DFT results

Compound; System; Functional; Remark; Result
amorphous GaZnO_x (Ga/Zn = 2/1); "Ga atom (bonded to 4 O; 3.15 Å from the defect) at an O vacancy (charge 0; the missing O was bonded to 2 Ga and 1 Zn; nearest metals Ga at 1.4 Å, Ga at 1.7 Å, Zn at 2.3 Å, Ga at 3.1 Å and Ga at 3.1 Å)"; LAK on r2SCAN geometries; "such values missed their lab check; a learned potential made the glass"; quadrupole coupling C_Q of ⁷¹Ga 13.0 MHz
amorphous In-Ga-Zn oxide (In:Ga:Zn = 2:3:1); "Ga atom (bonded to 4 O; 2.97 Å from the defect) at interstitial H (charge +1; as a hydroxyl; nearest metals Ga at 2.4 Å, In at 2.5 Å, Ga at 2.5 Å, Ga at 2.8 Å and Ga at 3.0 Å)"; HSE06 on r2SCAN geometries; "such values missed their lab check; a learned potential made the glass; includes a lasting rearrangement of the glass; the sign means little, as η is near 1"; quadrupole coupling C_Q of ⁷¹Ga 7.6 MHz
amorphous In-Ga-Zn-O (In:Ga:Zn = 2:1:3); "Ga atom (neighbours O at 1.81, 1.88, 2.14 and 2.14 Å; H at 1.65 Å; nearest metal Zn at 2.94 Å; 1.65 Å from the defect) at an O vacancy holding one H (charge +1; as H on metal; the missing O was bonded to 2 In, 1 Ga and 1 Zn; nearest metals Ga at 1.7 Å, In at 2.2 Å, In at 2.5 Å, Zn at 2.5 Å and Ga at 3.2 Å)"; LAK on r2SCAN geometries; "such values missed their lab check; a learned potential made the glass"; "quadrupole coupling C_Q of ⁷¹Ga -27.7 MHz; field-gradient asymmetry η 0.66"
amorphous Ga-Zn oxide (Ga:Zn = 1:1); "Ga atom (bonded to 4 O; 3.64 Å from the defect) at an O vacancy (charge +2; the missing O was bonded to 2 Ga and 1 Zn; nearest metals Zn at 1.5 Å, Ga at 2.1 Å, Ga at 2.9 Å, Zn at 3.1 Å and Ga at 3.3 Å)"; LAK on r2SCAN geometries; "such values missed their lab check; a learned potential made the glass; includes a lasting rearrangement of the glass"; quadrupole coupling C_Q of ⁷¹Ga -16.8 MHz
amorphous InGaO_x (In/Ga = 1/5); "Ga atom (bonded to 4 O; 2.84 Å from the defect) at an O vacancy (charge +2; the missing O was bonded to 3 Ga; nearest metals Ga at 2.1 Å, Ga at 2.5 Å, Ga at 2.8 Å, Ga at 3.1 Å and Ga at 3.2 Å)"; LAK on r2SCAN geometries; "such values missed their lab check; a learned potential made the glass; the sign means little, as η is near 1"; quadrupole coupling C_Q of ⁷¹Ga 13.7 MHz
amorphous In-Ga-Zn oxide (In:Ga:Zn = 1:4:1); "Ga atom (bonded to 4 O; to 5 O without the defect; 2.33 Å from the defect) at interstitial H (charge -1; as a hydroxyl; nearest metals Ga at 2.3 Å, Ga at 2.5 Å, Ga at 2.5 Å, Ga at 2.9 Å and In at 3.3 Å)"; r2SCAN; "such values missed their lab check; a learned potential made the glass; metals trap two of the electrons, and in HSE06 such forms are almost never as stable as charge +1; includes a lasting rearrangement of the glass"; "quadrupole coupling C_Q of ⁷¹Ga -11.2 MHz; field-gradient asymmetry η 0.56"
amorphous In-Ga oxide (In:Ga = 1:2); "Ga atom (bonded to 4 O; to 5 O without the defect; 2.26 Å from the defect) at an O vacancy (charge +2; the missing O was bonded to 3 In and 1 Ga; nearest metals Ga at 2.3 Å, In at 2.3 Å, In at 2.4 Å, In at 2.7 Å and Ga at 2.9 Å)"; HSE06 on r2SCAN geometries; "such values missed their lab check; a learned potential made the glass"; quadrupole coupling C_Q of ⁷¹Ga -20.1 MHz
non-crystalline Ga2O3; Ga atom (bonded to 4 O at 1.86 to 1.92 Å), sample 7, generated by quenching, no defect introduced; r2SCAN with semicore states; "such values missed their lab check; a learned potential made the glass"; quadrupole coupling C_Q of ⁷¹Ga 15.7 MHz